formula  space group  functional  volume per atom [A^3/atom]
Sr2Ca3Al3  I4cm, #108  r²SCAN  34.0